Calculations on single Li atom on free-standing ML h-BN with an N-rich 5-7 tilt grain boundary (N-N bonds, misorientation 21.8°) with RPBE on r2SCAN+rVV10 geometries (remark: not checked against measurements) yield an out-of-plane migration barrier through the layer, starting at the deepest site of 2.30 eV. With r2SCAN+rVV10, we obtain for single palladium adatom on suspended monolayer GaS without defects (remark: not checked against measurements) an out-of-plane migration barrier through the layer, starting at the deepest site of 1.52 eV. Calculations on single Sn atom on Se-deficient freestanding monolayer InSe, one Se atom removed from the top surface with r2SCAN+rVV10 (remark: not checked against measurements; assumes that the spin changes freely) yield an out-of-plane migration barrier through the layer, starting at the deepest site of 2.80 eV. With rev-vdW-DF2 on r2SCAN+rVV10 geometries, we obtain for isolated Y atom on defective free-standing ML 1T-PtS2 (one V_S, upper S sublayer) (remark: not checked against measurements) an out-of-plane migration barrier through the layer, starting at the deepest site of 2.03 eV. Calculations on single Ru atom on freestanding monolayer 1H-TaS2 with an O_S substitutional defect in the upper face with RPBE on rev-vdW-DF2 geometries (remark: not checked against measurements) yield an out-of-plane migration barrier through the layer, starting at the deepest site of 3.58 eV. Calculations on one W atom on an unsupported 1H-MoS2 monolayer in which a single Mo is replaced with Nb with HSE06+rVV10 on r2SCAN+rVV10 geometries (remark: not checked against measurements; the path crosses beside the opening; assumes that the spin changes freely; a lower state that displaces an atom of the sheet isn't counted) yield an out-of-plane migration barrier through the layer, starting at the deepest site of 2.50 eV. Calculations on one W atom on free-standing monolayer GaSe with one Se vacancy in the upper face with HSE06+rVV10 on r2SCAN+rVV10 geometries (remark: not checked against measurements; assumes that the spin changes freely; leaving the opening costs more) yield an out-of-plane migration barrier through the layer, starting at the deepest site of 5.28 eV. Calculations on one Nb atom on free-standing monolayer 1H-WSe2 with one W vacancy with HSE06+rVV10 on r2SCAN+rVV10 geometries (remark: not checked against measurements; leaving the opening costs more) yield an out-of-plane migration barrier through the layer, starting at the deepest site of 8.29 eV.